With PBEsol, we obtain for Ta2O5 (C2/m) (+1% biaxial strain in the (100) plane) a softest optical mode frequency at q = 0 (negative if unstable) of 102.7 cm^-1, a relative permittivity εr (electronic contribution, averaged over directions) of 3.727 and an isotropically averaged refractive index n(λ → ∞) of 1.931. Measurements on unstrained Ta2O5 (phase not stated) find an electronic permittivity of 4.84 (from refractive index squared) and a refractive index of 2.28 (at 400 nm).

Calculations on Ru3Pt2Ni (P4/mmm) with HSE06 yield a softest optical mode frequency at q = 0 (negative if unstable) of 91.91 cm^-1.

Calculations on HfLu2Au (P4/mmm) with HISS yield a softest optical mode frequency at q = 0 (negative if unstable) of 67.21 cm^-1.

With r2SCAN, we obtain for indium tantalate (InTaO4) (I41md) a softest optical mode frequency at q = 0 (negative if unstable) of 77.14 cm^-1, an average κL at room temperature of 9.987 W/m·K, a κph(300 K) perpendicular to the c axis of 9.354 W/m·K, a κph ∥ c at room temperature of 11.25 W/m·K and a mean κ_lat of the monoisotopic crystal at room temperature of 9.992 W/m·K.

Calculations on Be2Zn3CdSe2Te4 (C2) with PET-OMat-S (machine-learned potential) yield a softest optical mode frequency at q = 0 (negative if unstable) of 38.26 cm^-1.

With rVV10, we obtain for SiSeH2 (Cm) (remark: doubtful) a softest optical mode frequency at q = 0 (negative if unstable) of 96.95 cm^-1.

With PBEsol, we obtain for Sr3InO (Pm-3m) ((001) in-plane biaxial strain of +2%, no out-of-plane cell relaxation) a softest optical mode frequency at q = 0 (negative if unstable) of 77.47 cm^-1, a ρph(300 K) in the ab plane of 93.95 μΩ·cm, a c-axis electron-phonon resistivity at room temperature of 88.32 μΩ·cm, an e-ph coupling constant of 0.520 and an electron mean free path at room temperature of 3.308 nm.

With PBEsol, we obtain for CaYIr2Ga (Imm2) a softest optical mode frequency at q = 0 (negative if unstable) of 90.19 cm^-1.

With PBEsol, we obtain for In3AlP3Sb (Pmm2) a softest optical mode frequency at q = 0 (negative if unstable) of 58.96 cm^-1.

With LDA, we obtain for cobalt diantimonide (CoSb2) (I4/mcm) a softest optical mode frequency at q = 0 (negative if unstable) of 69.00 cm^-1.

With Stillinger-Weber (force field), we obtain for CdHgZn2Se4 (P3m1) (at 4 GPa) a softest optical mode frequency at q = 0 (negative if unstable) of 43.53 cm^-1.

Calculations on AgSbSe3 (Cmcm) with PET-OMat-S (machine-learned potential) yield a softest optical mode frequency at q = 0 (negative if unstable) of -55.84 cm^-1.

Calculations on Ga5PAsSb3 (R3m) (+0.5% uniaxial strain along [11-20]) with PET-OMat-S (machine-learned potential) yield a softest optical mode frequency at q = 0 (negative if unstable) of 34.23 cm^-1.

Calculations on LaYSn2 (Amm2) with PBEsol yield a softest optical mode frequency at q = 0 (negative if unstable) of 73.78 cm^-1, an e-ph coupling constant of 0.313 and an electron mean free path at room temperature of 5.823 nm.

Calculations on ScBiSe3 (P21/m) with HSE06 yield a softest optical mode frequency at q = 0 (negative if unstable) of 37.08 cm^-1.

Calculations on Sr2Sc2O5 (C2/m) (at the lattice parameters of Ba2Sc2O5) with PBEsol yield a softest optical mode frequency at q = 0 (negative if unstable) of 59.91 cm^-1, a relative permittivity εr (electronic contribution, averaged over directions) of 3.901 and an isotropically averaged refractive index n(λ → ∞) of 1.975.